First-principles data

Compound & Space group & measured & Functional & Spin contribution to the magnetization [T] \\
\hline
Na2GaMoF8 & Cmmm, No. 65 & - & r2SCAN + spin-orbit coupling & 0.22 \\
MnPd5Sn & P4/mmm, No. 123 & - & r2SCAN + spin-orbit coupling & 0.44 \\
Cs2NaTi3F12 & R-3m, No. 166 & - & r2SCAN + spin-orbit coupling & 0.11 \\
Heusler Ni2MnSn & - & saturation magnetisation 0.754 T (full Heusler, approximate value) & r2SCAN + spin-orbit coupling & 0.95 \\
Ta3Fe20B6 & Fm-3m, No. 225 & - & r2SCAN + spin-orbit coupling & 1.61 \\
L12 FePd3 & - & saturation moment per atom 1.1 μB (Cu3Au type, polycrystal, atomically ordered, extrapolated to 0 K, magnetisation) & r2SCAN + spin-orbit coupling & 0.90 \\
ScCo4Pd & F-43m & - & r2SCAN + spin-orbit coupling & 1.01 \\
Mn2FeAl & P4mm, No. 99 & - & r2SCAN + spin-orbit coupling & 0.68 \\